r2SCAN gives ScTi$_5$Zn$_6$ (No. 12) a Sc 3d electron count per atom (filled states) of 2.3, a Sc 3d-band center vs. E$_F$ (occupied states) of -1.74 eV, a Ti 3d electron count per atom (filled states) of 3.2, a Ti 3d-band center vs. E$_F$ (occupied states) of -1.45 eV, a Zn 3d electron count per atom (filled states) of 9.9 and a Zn 3d-band center vs. E$_F$ (occupied states) of -7.33 eV.
r2SCAN gives Cs$_2$LiNd(BO$_3$)$_2$ (No. 57) an O 2p electron count per atom (filled states) of 5.0 and a normalized first moment of the occupied O 2p projected density of states about the VBM of -2.03 eV.
r2SCAN gives NiIr$_4$ (No. 166) a Ni 3d electron count per atom (filled states) of 8.7, a Ni 3d-band center vs. E$_F$ (occupied states) of -2.08 eV, an Ir 5d electron count per atom (filled states) of 7.9 and an Ir 5d-band center vs. E$_F$ (occupied states) of -3.94 eV.
r2SCAN predicts that WMnRuAl (No. 216) has an Al 3p electron count per atom (filled states) of 2.4 and an Al 3p-band center vs. E$_F$ (occupied states) of -3.84 eV.
r2SCAN predicts that Sc$_2$FePd$_9$ (No. 123) has a Sc 3d electron count per atom (filled states) of 1.7, a Sc 3d-band center vs. E$_F$ (occupied states) of -2.58 eV, a Fe 3d electron count per atom (filled states) of 6.3, a Fe 3d-band center vs. E$_F$ (occupied states) of -4.05 eV, a Pd 4d electron count per atom (filled states) of 9.3 and a Pd 4d-band center vs. E$_F$ (occupied states) of -2.78 eV.
r2SCAN gives CrNi$_{12}$Ge$_3$ (No. 123) a Ge 4p electron count per atom (filled states) of 3.1 and a Ge 4p-band center vs. E$_F$ (occupied states) of -4.99 eV.
r2SCAN predicts that Ti5FeIr4 (P4/mmm) has a Ti 3d electron count per atom (filled states) of 2.8, a Ti 3d-band center vs. E$_F$ (occupied states) of -2.82 eV, a Fe 3d electron count per atom (filled states) of 6.9, a Fe 3d-band center vs. E$_F$ (occupied states) of -2.20 eV, an Ir 5d electron count per atom (filled states) of 8.0 and an Ir 5d-band center vs. E$_F$ (occupied states) of -3.77 eV.
r²SCAN+rVV10 gives Cs3Pa2UAs6 (C2/m) a Cs 5p electron count per atom (filled states) of 5.9, a normalized first moment of the occupied Cs 5p projected density of states about the VBM of -8.91 eV, a Pa 6d electron count per atom (filled states) of 2.9, a Pa 5f electron count per atom (filled states) of 1.6, a normalized first moment of the occupied Pa 5f projected density of states about the VBM of -0.60 eV and a U 6d electron count per atom (filled states) of 2.7.
r²SCAN+rVV10 predicts that SrCa2PbS4 (Imma) has a Pb 6s electron count per atom (filled states) of 2.0, a normalized first moment of the occupied Pb 6s projected density of states about the VBM of -6.52 eV, a Pb 6p electron count per atom (filled states) of 1.6, a S 3p electron count per atom (filled states) of 5.3 and a normalized first moment of the occupied S 3p projected density of states about the VBM of -1.81 eV.
r2SCAN gives La$_5$PtIn$_2$ (No. 55) an In 5s electron count per atom (filled states) of 1.2, an In 5s-band center vs. E$_F$ (occupied states) of -5.17 eV, an In 5p electron count per atom (filled states) of 2.2 and an In 5p-band center vs. E$_F$ (occupied states) of -1.05 eV.
r²SCAN+U gives CaV$_4$O$_4$(PO$_4$)$_4$ (No. 2) a V 3d electron count per atom (filled states) of 2.9, a normalized first moment of the occupied V 3d projected density of states about the VBM of -3.94 eV, a P 3p electron count per atom (filled states) of 1.0, a normalized first moment of the occupied P 3p projected density of states about the VBM of -5.93 eV, an O 2p electron count per atom (filled states) of 4.9 and a normalized first moment of the occupied O 2p projected density of states about the VBM of -3.53 eV.
r2SCAN gives HfTiN (No. 31) a Hf 5d electron count per atom (filled states) of 2.8, a Hf 5d-band center vs. E$_F$ (occupied states) of -2.37 eV, a Ti 3d electron count per atom (filled states) of 2.7, a Ti 3d-band center vs. E$_F$ (occupied states) of -1.99 eV, a N 2p electron count per atom (filled states) of 4.1 and a N 2p-band center vs. E$_F$ (occupied states) of -5.27 eV.
r²SCAN+rVV10 predicts that Cs3KNa2As2 (P3m1) has an As 4p electron count per atom (filled states) of 4.8 and a normalized first moment of the occupied As 4p projected density of states about the VBM of -0.40 eV.
r2SCAN predicts that Ti4NiZn5 (P4/mmm) has a Ti 3d electron count per atom (filled states) of 3.2, a Ti 3d-band center vs. E$_F$ (occupied states) of -1.50 eV, a Ni 3d electron count per atom (filled states) of 9.1, a Ni 3d-band center vs. E$_F$ (occupied states) of -1.78 eV, a Zn 3d electron count per atom (filled states) of 9.9 and a Zn 3d-band center vs. E$_F$ (occupied states) of -7.28 eV.
r2SCAN predicts that InZrS$_2$ (No. 160) has an In 5s electron count per atom (filled states) of 1.6, an In 5s-band center vs. E$_F$ (occupied states) of -4.23 eV, an In 5p electron count per atom (filled states) of 1.2, a Zr 4d electron count per atom (filled states) of 2.8, a S 3p electron count per atom (filled states) of 4.6 and a S 3p-band center vs. E$_F$ (occupied states) of -4.07 eV.
r2SCAN gives Nb$_4$Ir$_5$Sb$_5$ (No. 82) a Nb 4d electron count per atom (filled states) of 4.1, a normalized first moment of the occupied Nb 4d projected density of states about the VBM of -2.47 eV, an Ir 5d electron count per atom (filled states) of 8.0, a normalized first moment of the occupied Ir 5d projected density of states about the VBM of -3.06 eV, a Sb 5s electron count per atom (filled states) of 1.5 and a normalized first moment of the occupied Sb 5s projected density of states about the VBM of -9.90 eV.
r2SCAN predicts that Tl$_4$UO$_2$(PO$_4$)$_2$ (No. 137) has a Tl 6s electron count per atom (filled states) of 1.8, a normalized first moment of the occupied Tl 6s projected density of states about the VBM of -2.76 eV, a Tl 6p electron count per atom (filled states) of 0.5, a normalized first moment of the occupied Tl 6p projected density of states about the VBM of -3.26 eV, a U 6d electron count per atom (filled states) of 1.7 and a normalized first moment of the occupied U 6d projected density of states about the VBM of -4.00 eV.
r2SCAN predicts that Ba$_3$Au$_2$Zn$_2$ (No. 71) has a Ba 5p electron count per atom (filled states) of 6.0, a Ba 5p-band center vs. E$_F$ (occupied states) of -14.24 eV, an Au 5d electron count per atom (filled states) of 9.8, an Au 5d-band center vs. E$_F$ (occupied states) of -4.62 eV, a Zn 3d electron count per atom (filled states) of 10 and a Zn 3d-band center vs. E$_F$ (occupied states) of -7.52 eV.
r2SCAN gives Ca$_4$Ni$_3$Zn (No. 25) a Ni 3d electron count per atom (filled states) of 9.1, a Ni 3d-band center vs. E$_F$ (occupied states) of -1.56 eV, a Zn 3d electron count per atom (filled states) of 10 and a Zn 3d-band center vs. E$_F$ (occupied states) of -7.37 eV.
r²SCAN+rVV10 predicts that Sn$_3$Sb (No. 21) has a Sb 5p electron count per atom (filled states) of 3.2 and a Sb 5p-band center vs. E$_F$ (occupied states) of -3.18 eV.
r²SCAN+rVV10 predicts that Fe2TiTe3 (P21/m) has a Fe 3d electron count per atom (filled states) of 6.7, a Fe 3d-band center vs. E$_F$ (occupied states) of -2.94 eV, a Ti 3d electron count per atom (filled states) of 2.9, a Ti 3d-band center vs. E$_F$ (occupied states) of -1.98 eV, a Te 5s electron count per atom (filled states) of 1.8 and a Te 5s-band center vs. E$_F$ (occupied states) of -11.65 eV.
r²SCAN+rVV10 predicts that Sr(H$_2$PO$_4$)$_2$ (No. 1) has a H 1s electron count per atom (filled states) of 0.4, a normalized first moment of the occupied H 1s projected density of states about the VBM of -7.34 eV, a P 3p electron count per atom (filled states) of 1.1, a normalized first moment of the occupied P 3p projected density of states about the VBM of -4.97 eV, an O 2p electron count per atom (filled states) of 5.0 and a normalized first moment of the occupied O 2p projected density of states about the VBM of -2.72 eV.
r2SCAN predicts that Ni6CuZn5 (Immm) has a Ni 3d electron count per atom (filled states) of 9.1, a Ni 3d-band center vs. E$_F$ (occupied states) of -1.65 eV, a Cu 3d electron count per atom (filled states) of 9.8, a Cu 3d-band center vs. E$_F$ (occupied states) of -2.93 eV, a Zn 3d electron count per atom (filled states) of 10 and a Zn 3d-band center vs. E$_F$ (occupied states) of -7.35 eV.
r²SCAN+rVV10 predicts that Ge$_3$Se$_2$I$_2$ (No. 12) has a Ge 4s electron count per atom (filled states) of 1.9, a normalized first moment of the occupied Ge 4s projected density of states about the VBM of -7.18 eV, a Ge 4p electron count per atom (filled states) of 1.9, a Se 4p electron count per atom (filled states) of 4.4, a normalized first moment of the occupied Se 4p projected density of states about the VBM of -3.28 eV and an I 5p electron count per atom (filled states) of 5.1.